* amorphous SiO2 with 4.1 OH per nm², MoF6 adsorbed on a full inhibitor layer of trimethoxy(propyl)silane (bound by Si(nPr)(OMe)3 + H* → SiC5H13O2* + CH4O; 2.8 per nm²), less one molecule per cell,, 1.45 nm² cell, gas at 10 Pa: transition-state theory on r2SCAN+rVV10 (remark: not checked against measurements; one patch of a glass that a learned potential made; the slab has a lower form; with estimated vibrations) log₁₀ of the equilibrium fractional surface coverage of the undissociated molecule at 400 °C, reactions excluded -8.0